DFT results

[r2SCAN] Ti2NbZnC (space group P4/mmm): Ti–C nearest-neighbor distance = 2.07 angstrom, Nb–C nearest-neighbor distance = 2.15 angstrom, Nb–Zn nearest-neighbor distance = 2.92 angstrom
[r2SCAN] Ir3TaLa2Si4 (space group P-4m2, no. 115): Ir–Si nearest-neighbor distance = 2.43 angstrom, Ta–Si nearest-neighbor distance = 2.58 angstrom, La–Si nearest-neighbor distance = 3.19 angstrom
[r2SCAN] Nd2GeB2O8 (space group Pbcn, no. 60): B–O nearest-neighbor distance = 1.43 angstrom, Ge–O nearest-neighbor distance = 1.73 angstrom, Nd–O nearest-neighbor distance = 2.34 angstrom
[r²SCAN+rVV10] Ga5AgTe8 (space group P-42m, no. 111): Ga–Te nearest-neighbor distance = 2.60 angstrom, Ag–Te nearest-neighbor distance = 2.75 angstrom
[r2SCAN] Pt3NiCo4 (space group Immm, no. 71): smallest cobalt–cobalt separation d_min = 2.47 angstrom, Co–Pt nearest-neighbor distance = 2.55 angstrom, Ni–Pt nearest-neighbor distance = 2.63 angstrom
[r2SCAN] Y3MgRhIr2In2 (space group Amm2): Mg–Rh nearest-neighbor distance = 2.71 angstrom, Rh–In nearest-neighbor distance = 2.72 angstrom, Mg–Ir nearest-neighbor distance = 2.80 angstrom, Y–Rh nearest-neighbor distance = 2.96 angstrom, Y–Ir nearest-neighbor distance = 2.98 angstrom
[r2SCAN] TiZrSbP (space group P-3m1, no. 164): Ti–P nearest-neighbor distance = 2.49 angstrom, Zr–P nearest-neighbor distance = 2.58 angstrom, Ti–Sb nearest-neighbor distance = 2.82 angstrom
[r2SCAN] Mg2MnRh9 (space group P4/mmm): Mn–Rh nearest-neighbor distance = 2.68 angstrom, smallest rhodium–rhodium separation d_min = 2.68 angstrom, Mg–Rh nearest-neighbor distance = 2.70 angstrom
[r2SCAN] Rh2ZrSc (space group P4/mmm, no. 123): Sc–Rh nearest-neighbor distance = 2.82 angstrom, Zr–Rh nearest-neighbor distance = 2.82 angstrom
[r²SCAN+rVV10] C13H22N2O2 (space group P-1, no. 2): H–N nearest-neighbor distance = 1.02 angstrom, C–H nearest-neighbor distance = 1.09 angstrom, C–O nearest-neighbor distance = 1.24 angstrom
[r2SCAN] AuAg4Sb (space group Pm, no. 6): smallest silver–silver separation d_min = 2.87 angstrom, Ag–Au nearest-neighbor distance = 2.90 angstrom, Ag–Sb nearest-neighbor distance = 2.98 angstrom
[r²SCAN+U] ilmenite-type manganese metastannate: Sn–O nearest-neighbor distance = 2.04 angstrom, Mn–O nearest-neighbor distance = 2.13 angstrom
[r2SCAN] Zn2RhSc3 (space group Cmmm, no. 65): Sc–Rh nearest-neighbor distance = 2.77 angstrom, Sc–Zn nearest-neighbor distance = 2.86 angstrom
[r2SCAN] Hf3Ge (space group I-4): Hf–Ge nearest-neighbor distance = 2.73 angstrom
[r2SCAN] AlZnPd2Sc4 (space group R-3m, no. 166): Sc–Pd nearest-neighbor distance = 2.83 angstrom, Sc–Zn nearest-neighbor distance = 2.83 angstrom, Sc–Al nearest-neighbor distance = 2.90 angstrom
[r2SCAN] Al3RuSc2 (space group R-3m, no. 166): Ru–Al nearest-neighbor distance = 2.62 angstrom, Sc–Al nearest-neighbor distance = 3.04 angstrom
[r2SCAN] Ta2CaK2O7 (space group I4/mmm, no. 139): Ta–O nearest-neighbor distance = 1.86 angstrom, Ca–O nearest-neighbor distance = 2.70 angstrom, K–O nearest-neighbor distance = 2.73 angstrom
[r2SCAN] Ag2AsS3 (space group Imm2): As–S nearest-neighbor distance = 2.21 angstrom, Ag–S nearest-neighbor distance = 2.54 angstrom
[r2SCAN] Zn8HfSc3 (space group P3m1, no. 156): smallest zinc–zinc separation d_min = 2.53 angstrom, Sc–Zn nearest-neighbor distance = 2.98 angstrom, Hf–Zn nearest-neighbor distance = 3.00 angstrom
[r2SCAN] Li4GaSbO6 (space group C2): Sb–O nearest-neighbor distance = 1.98 angstrom, Ga–O nearest-neighbor distance = 1.99 angstrom, Li–O nearest-neighbor distance = 2.06 angstrom
[r2SCAN] CuPdCaGe2 (space group I-4m2, no. 119): Cu–Ge nearest-neighbor distance = 2.47 angstrom, Pd–Ge nearest-neighbor distance = 2.47 angstrom, Ca–Ge nearest-neighbor distance = 3.23 angstrom
[r2SCAN] Cs3VO4 (cesium orthovanadate) (space group Pnma, no. 62): V–O nearest-neighbor distance = 1.71 angstrom, Cs–O nearest-neighbor distance = 2.92 angstrom
[r2SCAN] La2Si (space group Pnma, no. 62): La–Si nearest-neighbor distance = 3.08 angstrom
[r2SCAN] WTeO6 (space group P21/c): W–O nearest-neighbor distance = 1.89 angstrom, Te–O nearest-neighbor distance = 1.90 angstrom
[r2SCAN] Zr6InC (space group R-3): Zr–C nearest-neighbor distance = 2.27 angstrom, Zr–In nearest-neighbor distance = 3.19 angstrom
[r2SCAN] Ag3BrF5 (space group C2/m): Ag–F nearest-neighbor distance = 2.02 angstrom, Ag–Br nearest-neighbor distance = 2.50 angstrom
[r2SCAN] Ga4Pd3MgLa2 (space group P-4m2, no. 115): Pd–Ga nearest-neighbor distance = 2.51 angstrom, Mg–Ga nearest-neighbor distance = 2.68 angstrom, La–Pd nearest-neighbor distance = 3.28 angstrom
[r2SCAN] BaAu6Sb2 (space group P4/mmm): Au–Sb nearest-neighbor distance = 2.76 angstrom, smallest gold–gold separation d_min = 2.88 angstrom, Ba–Sb nearest-neighbor distance = 3.73 angstrom
[r2SCAN] Mg5HfPt6 (space group Cmmm): Mg–Pt nearest-neighbor distance = 2.72 angstrom, Hf–Pt nearest-neighbor distance = 2.75 angstrom
[r2SCAN] AlGaCu2Sr (space group Imm2, no. 44): Cu–Al nearest-neighbor distance = 2.47 angstrom, Cu–Ga nearest-neighbor distance = 2.51 angstrom, Sr–Ga nearest-neighbor distance = 3.28 angstrom
[r²SCAN+rVV10] InFrTe (space group Cmcm, no. 63): smallest indium–indium separation d_min = 2.96 angstrom, In–Te nearest-neighbor distance = 2.97 angstrom, Fr–Te nearest-neighbor distance = 3.80 angstrom
[r2SCAN] Sn2Cu2Sm (space group P4/nmm, no. 129): Cu–Sn nearest-neighbor distance = 2.50 angstrom, Sm–Sn nearest-neighbor distance = 3.33 angstrom